Crystal; Space group; Functional; Result
monoclinic CrSbSe4; C2/m, No. 12; r2SCAN+rVV10; "abs(CQ) for Sb 59.3 MHz; highest Sb NQR frequency 17.3 MHz"
trigonal Al2ScGe2; P-3m1, No. 164; r²SCAN; "abs(CQ) for Al 0.388 MHz; highest Al NQR frequency 0.116 MHz; germanium electric field gradient (Vzz) -0.03 ×10²¹ V/m²"
rhombohedral Pt9CaSr2; R-3m, No. 166; r²SCAN; "abs(CQ) for Ca 3.54 MHz; highest Ca NQR frequency 0.758 MHz"
rhombohedral In2Ag4MgBa; R-3m, No. 166; r²SCAN; "abs(CQ) for Mg 1.49 MHz; highest Mg NQR frequency 0.448 MHz; indium electric field gradient (Vzz) 1.43 ×10²¹ V/m²; ηQ(In) 0.00; abs(CQ) for In 26.7 MHz; highest In NQR frequency 4.45 MHz"